F-covered Si₀.₅Ge₀.₅(100) surface (2×1, 1 F on each dimer atom), etch step (*Ge)(*Si)(*SiF)GeF + H(g) → (*Si)(*SiF)GeHF + *Ge• (H• breaking the Ge-Ge back bond), at a site with one Ge that starts bonded to F at 1.75, Si at 2.40, Si at 2.47 and Ge at 2.43 Å, whose 2.43 Å bond breaks, 1.22 nm² cell; r²SCAN+rVV10 (remark: one random arrangement of the alloy); length of the newly formed Ge–H bond in the product 1.54 Å